formula  symmetry  method  result
Rb4HClBr2  P2/m  r2SCAN+D4  calculated direct band gap 4.223 eV
Mg₂Bi₂O₇ (magnesium bismuth oxide)  C2/m, monoclinic  HSEsol  calculated direct band gap 2.253 eV; shear modulus (VRH average) 25.23 GPa; Hill-averaged Young's modulus 69.15 GPa; Hill-averaged Poisson ratio 0.370; longitudinal acoustic velocity (polycrystalline average) 4.488 km s⁻¹; transverse acoustic velocity v_T in polycrystalline form 2.038 km s⁻¹